Calculated properties

## Pb2FeSnO6 (P4/mmm)
DFT-r2SCAN results
remark: doubtful: it includes the strain energy of another functional's geometry
ΔE_f: -1.5 eV per atom

## Pb2HgB2O6 (R-3m, No. 166)
MACE-MPA-0 (machine-learned potential) results
ΔE_f: -1.7 eV per atom

## AgCuIn2 (P3m1, No. 156)
MACE-MPA-0 (machine-learned potential) results
ΔE_f: 0.1 eV per atom

## Ir2ZnC2 (I4/mmm, No. 139)
DFT-PBE results
ΔE_f: 0.6 eV per atom

## GeSb2Se2Te2 (Imm2, No. 44)
DFT-PBE results
remark: doubtful: it includes the strain energy of another functional's geometry
ΔE_f: -0.1 eV per atom

## Fe2OSe (R-3m, No. 166)
DFT-r2SCAN results
remark: doubtful: it includes the strain energy of another functional's geometry
ΔE_f: -0.5 eV per atom

## LiIn (Pm-3m)
MACE-MPA-0 (machine-learned potential) results
ΔE_f: -0.3 eV per atom

## Al5P3As2 (R3m)
DFT (LDA) results
ΔE_f: -0.5 eV per atom